| crystal | space group | case | functional | result |
|---|---|---|---|---|
| Al₃SiS₆ | P-6 | - | r2SCAN | mass density 2.06 g/cm3; ΔE vs. competing phases 114 meV/atom; cohesive energy 4.31 eV/atom |
| Fe₂Pt₂O₇ | P-1 | - | r2SCAN+U | bulk modulus K 190 GPa |
| CdBe₅Se₆ | R3 | - | HSE06 | theoretical smallest direct gap 4.05 eV; theoretical band gap in the presence of spin-orbit coupling 3.78 eV; mass density 4.66 g/cm3; ΔE vs. competing phases 57 meV/atom |
| SiO(SO3) | Pnma | gap: G0W0 | G₀W₀@r2SCAN | theoretical E_g^dir (G0W0, no excitonic effects) 8.77 eV |